First-principles data

| Formula | Space group | Method | Result |
|---|---|---|---|
| rhombohedral CuSi64 | R-3m | r²SCAN | principal EFG component Vzz at the Cu site 7.18 ×10²¹ V/m²; EFG asymmetry (Cu) 0.00; modulus of the copper nuclear quadrupole coupling e²Qq/h 38.2 MHz; highest NQR transition frequency for Cu 19.1 MHz |
| orthorhombic LaNi2In | Pmma | r²SCAN | principal EFG component Vzz at the La site -3.45 ×10²¹ V/m²; EFG asymmetry (La) 0.16; modulus of the lanthanum nuclear quadrupole coupling e²Qq/h 17.2 MHz; highest NQR transition frequency for La 3.67 MHz; principal EFG component Vzz at the In site 6.23 ×10²¹ V/m²; EFG asymmetry (In) 0.04 |